cadmium dichloride (R3̄m, #166), two-dimensional structure, 2 layers by r2SCAN+D3(BJ) => mean distance to the nearest neighbour 2.643 Å, height between the outermost atoms 8.782 Å, mean spacing of the layers 5.884 Å
As₂OSr₄(100) surface (I4/mmm, #139), 4.8 Å film by DFT (PBEsol) => mean distance to the nearest neighbour 2.711 Å, distance between the film's outermost nuclei 2.720 Å, shortest distance between two atoms 2.415 Å
Ag₃Hg(111) surface (Pm3̄m, #221), 7.1 Å film by DFT-LDA => mean distance to the nearest neighbour 2.852 Å, distance between the film's outermost nuclei 5.100 Å, shortest distance between two atoms 2.844 Å
GeN₄Sn₂(010) surface (P2₁/m, #11), 5.0 Å film by DFT (PBEsol) => mean distance to the nearest neighbour 1.901 Å, distance between the film's outermost nuclei 4.309 Å, shortest distance between two atoms 1.728 Å
HfPtSe₆Ta (Cm, #8), two-dimensional structure, 2 layers by PBE+D3(BJ) => mean distance to the nearest neighbour 2.549 Å, height between the outermost atoms 9.371 Å, mean spacing of the layers 6.020 Å
FeNi₃(100) surface (Pmmn, #59), 4.1 Å film by DFT (PBE) => mean distance to the nearest neighbour 2.426 Å, distance between the film's outermost nuclei 1.976 Å, shortest distance between two atoms 2.422 Å
2H-aluminum monophosphide(112̄0) surface, 5.8 Å film by DFT (PBEsol) => mean distance to the nearest neighbour 2.334 Å, distance between the film's outermost nuclei 4.220 Å, shortest distance between two atoms 2.308 Å
STeZn₂(112̄0) surface (P3m1, #156), 6.1 Å film by DFT (PBEsol) => mean distance to the nearest neighbour 2.349 Å, distance between the film's outermost nuclei 4.678 Å, shortest distance between two atoms 2.244 Å